Compound; Space group; Case; Functional; Energy of a vacancy of the most electronegative element [eV]; Change of the net moment by a vacancy [μB]
Ti₄Ta₂C₅; C2/m, No. 12; neutral C-site vacancy; r²SCAN; 2.07; 0.00
CaCu6O8; Fm-3m; neutral O vacancy; r²SCAN; 2.10; -3.39
Ruddlesden-Popper Sr₃Fe₂O₆; -; neutral O-site vacancy; r2SCAN+U; 4.16; 0.00